First-principles data

When TiAg$_{3}$ (space group #225) is calculated with DFT (PBEsol), the volume is 16.5 Å³/atom.